Computed values

r2SCAN+rVV10 run on a free-standing (-111) film of 2 cation layers cut from monoclinic (P21/c) HfO2, bare (remark: not checked against measurements) finished: cation layer 1 effective coordination number (layers numbered from the surface, mean of top and bottom) = 5.9
r2SCAN+rVV10 run on a free-standing (001) film of 6 cation layers cut from polar orthorhombic (Pca21) Hf0.5Zr0.5O2, polar axis c, Hf and Zr in alternate planes, with 1 × (OH⁻ added on the positive face and H⁺ added on the negative face) per 26 Å² cell (remark: not checked against measurements) finished: effective CN in cation plane 1, counted from the surface toward which the polarization points = 5.5, effective CN in cation plane 2, counted from the surface toward which the polarization points = 6.8, effective CN in cation plane 3, counted from the surface toward which the polarization points = 6.8, effective CN in cation plane 4, counted from the surface toward which the polarization points = 6.8, effective CN in cation plane 5, counted from the surface toward which the polarization points = 6.7, effective CN in cation plane 6, counted from the surface toward which the polarization points = 5.7